Calculated properties

Within Stillinger-Weber (force field), Cd4Zn2SeS3Te2 [C2] (-4.5% biaxial strain in the (001) plane, other dimensions held) is found to have an energy relative to the unstrained cell of 49.02 meV/atom and a mean in-plane stress, positive in tension of -7.486 GPa. Within DFT (PBEsol), RbAgHfF₆ [No. 149] is found to have an elastic constant C33 of 18.96 GPa, an elastic constant C44 of 9.39 GPa, a Poisson's ratio (Hill average) of 0.354, a longitudinal speed of sound in a polycrystal of 2.586 km/s, a transverse speed of sound in a polycrystal of 1.228 km/s and an elastic Debye temperature of 151.5 K. Within RPA@PBEsol, TiRuAl₂ [No. 225] (remark: doubtful: it includes the strain energy of another functional's geometry) is found to have a formation energy of -0.45 eV per atom. Within PET-OMat-S+D3(BJ) (machine-learned potential), CsAgCaTe₂ [No. 119] is found to have a volume of 35.6 Å³ per atom. Within DFT-LDA, Sc₃GaO [No. 221] is found to have a volume of 15.4 Å³ per atom. ordered In₀.₅Al₀.₅As₀.₇₅Sb₀.₂₅ [No. 160] (+3% uniaxial strain along [1-100]) was studied in SG4 (remark: without LO-TO splitting), where its highest zone-center phonon frequency equals 343 cm⁻¹. YScIn₂N₄ [No. 12] (+1.2% biaxial strain in the (001) plane) was studied in mTASK, where its calculated smallest direct gap equals 2.960 eV. Within HISS, V₂GaC [No. 194] (+3.6% uniaxial strain along [11-20]) is found to have a calculated band gap of 0.00 eV. Zr₂N [No. 141] was studied in rev-vdW-DF2 (remark: without LO-TO splitting), where its highest zone-center phonon frequency equals 552 cm⁻¹. Within WC, ordered Sn₀.₅Ge₀.₂Si₀.₃ [No. 44] (-2.4% biaxial strain in the (100) plane, other dimensions held) is found to have a calculated band gap of 0.00 eV. Within MGGAC, InGa₂BPN₃ [No. 8] is found to have a mean electron effective mass of 0.21 electron masses. Sc₂MnAuC [No. 123] (at 2 GPa) was studied in DFT (PBEsol) (remark: not the ground state; without LO-TO splitting), where its highest zone-center phonon frequency equals 793 cm⁻¹. Within r2SCAN meta-GGA, scheelite-type LuVO4 [I41/a] (+4.5% shear strain between [100] and [001]) is found to have a static dielectric constant of 16.0. Within r2SCAN meta-GGA, CdGaAsSe [No. 160] is found to have a density of 5.471 g/cm³, a mean distance to the nearest neighbour of 2.503 Å, a lattice constant a of 4.117 Å, a lattice constant c of 20.85 Å and a mean distance from the Ga site to its 4 nearest neighbours of 2.481 Å. Within HSE06 hybrid DFT, CuAgIn₂S₄ [No. 82] is found to have a calculated band gap of 1.27 eV. Within HSE06 hybrid DFT, V₅Mo [No. 123] is found to have a lowest optical phonon at the zone centre (negative if imaginary) of -108.3 cm⁻¹.